We ran MACE-MPA-0 (machine-learned potential) on tetragonal ScSb<sub>2</sub> (#140) and found that its arithmetic mean of the Voigt and Reuss shear moduli is 25.36 GPa, its Hill-averaged Young's modulus is 68.00 GPa, its single-crystal elastic constant C11 is 122.6 GPa, its single-crystal elastic constant C12 is 63.77 GPa, its single-crystal elastic constant C13 is 61.77 GPa and its single-crystal elastic constant C33 is 66.86 GPa.
When rhombohedral La<sub>2</sub>AlGaO<sub>6</sub> (#148) is calculated with MACE-MPA-0 (machine-learned potential) (remark: doubtful: the cell is unstable against strain in DFT), the arithmetic mean of the Voigt and Reuss shear moduli is 91.70 GPa, the Hill-averaged Young's modulus is 235.2 GPa, the Poisson's ratio from the Hill-averaged bulk and shear moduli is 0.282, the longitudinal sound velocity v<sub>l</sub> (polycrystalline) is 6.715 km/s, the v<sub>t</sub> (polycrystal) is 3.697 km/s and the Θ<sub>D</sub> (elastic) is 541.2 K.
We ran PET-MAD-S 1.6 (machine-learned potential) on Ru3Ge2 (P-3m1) and found that its arithmetic mean of the Voigt and Reuss shear moduli is 52.55 GPa, its Hill-averaged Young's modulus is 142.9 GPa, its single-crystal elastic constant C11 is 257.7 GPa, its single-crystal elastic constant C12 is 152.2 GPa, its single-crystal elastic constant C13 is 127.9 GPa and its single-crystal elastic constant C33 is 214.7 GPa.
We ran AM05+U on Zn4SSe2Te (I-42m) and found that its arithmetic mean of the Voigt and Reuss shear moduli is 30.14 GPa, its Hill-averaged Young's modulus is 77.59 GPa, its single-crystal elastic constant C11 is 86.53 GPa, its single-crystal elastic constant C12 is 47.80 GPa and its single-crystal elastic constant C13 is 48.21 GPa.
We ran PET-OMat-S (machine-learned potential) on Ta3In (P4/mmm) and found that its arithmetic mean of the Voigt and Reuss shear moduli is 54.79 GPa, its Hill-averaged Young's modulus is 146.5 GPa, its single-crystal elastic constant C11 is 193.5 GPa, its single-crystal elastic constant C12 is 129.4 GPa, its single-crystal elastic constant C13 is 133.4 GPa and its single-crystal elastic constant C33 is 170.9 GPa.
We ran PET-OMat-S (machine-learned potential) on tetragonal Y<sub>4</sub>ZnAl<sub>3</sub> (#123) and found that its arithmetic mean of the Voigt and Reuss shear moduli is 33.76 GPa, its Hill-averaged Young's modulus is 85.81 GPa, its single-crystal elastic constant C11 is 130.4 GPa, its single-crystal elastic constant C12 is 2.37 GPa, its single-crystal elastic constant C13 is 54.53 GPa and its single-crystal elastic constant C33 is 78.21 GPa.
We ran PET-OMAD-S (machine-learned potential) on trigonal Li<sub>2</sub>AlO<sub>2</sub>F (#164) and found that its arithmetic mean of the Voigt and Reuss shear moduli is 89.66 GPa, its Hill-averaged Young's modulus is 215.5 GPa, its single-crystal elastic constant C11 is 327.4 GPa, its single-crystal elastic constant C12 is 64.90 GPa, its single-crystal elastic constant C13 is 24.63 GPa and its single-crystal elastic constant C33 is 226.5 GPa.
When RbZnScBr6 (P312) is calculated with PET-OMAD-S (machine-learned potential), the arithmetic mean of the Voigt and Reuss shear moduli is 7.38 GPa, the Hill-averaged Young's modulus is 19.11 GPa, the single-crystal elastic constant C11 is 33.57 GPa, the single-crystal elastic constant C12 is 15.03 GPa, the single-crystal elastic constant C13 is 6.56 GPa and the single-crystal elastic constant C33 is 22.42 GPa.